At the r2SCAN+rVV10 level, a surface Rh atom (bonded to 9 Rh, and to C of the adsorbate; level with the adsorbate-free surface's top heavy atom; one of 3 alike) beside intact adsorbed CH3 on bare Rh(111) (coverage 1.01 per nm²) shows a Rh-Rh bond length (min) of 2.66 Å, a d_max(Rh–Rh) of 2.72 Å and a substrate–adsorbate bond distance d(Rh–C) of 2.23 Å.